Task: estimate the HSE06@PBE result for α-Ga2O3(0001) surface (6.7 Å thick).
Answer: calculated smallest valence-to-conduction band gap at the same k-point 4.944 eV
Measurements on bulk Ga2O3 (corundum, R-3c) find a smallest direct gap of 5.32 eV.